DFT results

Task: estimate the DFT-r2SCAN result for trigonal Li₂CaNiH₈ in P-3m1, No. 164.
Answer: energy separation ΔE to the next valence band 2.52 eV

Task: estimate the DFT-r2SCAN result for tetragonal Cs₂CaP₄O₁₂ in I-4, No. 82.
Answer: energy separation ΔE to the next valence band 0.00 eV

Task: estimate the DFT-r2SCAN result for rhombohedral Th₃PN₃ in R-3, No. 148.
Answer: energy separation ΔE to the next valence band 0.00 eV

Q: What does r2SCAN+rVV10 give for AgInGeS4 in I-4?
A: The energy separation ΔE to the next valence band is 0.00 eV.

Task: estimate the DFT-r2SCAN result for Ra2LuAsO6 in Fm-3m.
Answer: energy separation ΔE to the next valence band 0.00 eV

Task: estimate the r2SCAN+rVV10 result for tetragonal K₄US₅ in I4, No. 79.
Answer: energy separation ΔE to the next valence band 0.36 eV

Q: What does r2SCAN+rVV10 give for orthorhombic BaSrCdSbP in Cmc2₁, No. 36?
A: The energy separation ΔE to the next valence band is 0.22 eV.

Task: estimate the DFT-r2SCAN result for Ca2NbN3 in C2/c.
Answer: energy separation ΔE to the next valence band 0.36 eV